crystal	symmetry	method	calculated band gap [eV]
K2MnSnI6	R-3	hybrid DFT (HSE06)	2.6